Calculated properties

wurtzite AlN in P63mc, Si on Al's site next to Zn on Al's site, charge +1, C1 symmetry
functional: HSE06 at r2SCAN's lattice
mean distance from Si to 4 N neighbours (for the defect's Si): 1.770 Å